| Formula | Theory | Poisson's ratio (Hill average) | Longitudinal speed of sound in a polycrystal [km/s] | Transverse speed of sound in a polycrystal [km/s] | Elastic Debye temperature [K] | experimental value |
|---|---|---|---|---|---|---|
| zincblende cadmium telluride | DFT (PBE) | 0.333 | 3.118 | 1.562 | 157.3 | Poisson's ratio = 0.4, longitudinal speed of sound = 3.4 km/s (zincblende, 300 K), transverse speed of sound = 1.7 km/s (zincblende, 300 K), Debye temperature = 160 K (calorimetric, limit T to 0 K) |